DFT results

Q: What does DFT (PBEsol) give for the (10-10) facet of FeNi [R-3m] (4.3 Å film)?
A: The surface formation energy is 2.60 J/m².